According to B3LYP, Nb6As5S4 [P-62m] has a density of 5.98 g/cm³. According to DFT-r2SCAN, Y2AlIrW2O12 [P21, #4] has a density of 7.73 g/cm³, an energy above competing phases of 33 meV/atom and a cohesive energy of 6.56 eV/atom. At the DFT-r2SCAN level, HfPt8 [I4/mmm, #139] shows a density of 20.52 g/cm³, an energy above competing phases of -33 meV/atom, a cohesive energy of 6.32 eV/atom and a states at Fermi level of 0.93 per eV per atom. At the r²SCAN+rVV10 level, BaGaThN3 [C2/c, #15] shows a density of 8.15 g/cm³, an energy above competing phases of -9 meV/atom and a cohesive energy of 5.58 eV/atom. According to DFT-r2SCAN, CaPbW2O8 [I-4, #82] has a density of 7.31 g/cm³, an energy above competing phases of 12 meV/atom and a cohesive energy of 6.10 eV/atom. According to r²SCAN+rVV10, In3GaGeTe4 [Pa-3, #205] has a density of 5.83 g/cm³, an energy above competing phases of 78 meV/atom and a cohesive energy of 3.09 eV/atom. At the DFT-r2SCAN level, ErMgNi [P-62m, #189] shows a density of 7.17 g/cm³, an energy above competing phases of 54 meV/atom and a states at Fermi level of 0.82 per eV per atom. At the DFT-r2SCAN level, Ca3N4 [P-1, #2] shows a density of 2.70 g/cm³, an energy above competing phases of -2 meV/atom and a cohesive energy of 4.40 eV/atom.